First-principles data

We ran ωB97X-D3(BJ) on the reactant complex (RC) for TaBr₅ + (CH₃)₃CNH₂ → Ta((CH₃)₃CNH)Br₄ + HBr (protolysis, gas phase) (singlet state) and found that its H–Br separation for the bond created by the reaction is 2.83 Å and its H-Br Mayer bond order (bond formed by the reaction) is 0.00.

When an intermediate in the gas-phase protonolysis reaction SiBr(NH₂)₃ + NH₃ → Si(NH₂)₄ + HBr (multiplicity = 1, with the newly formed Si-N bond, the pre-existing H-N bond and no other reacting bond) is calculated with ωB97X-D3(BJ), the H–Br separation for the bond created by the reaction is 2.02 Å and the H-Br Mayer bond order (bond formed by the reaction) is 0.37.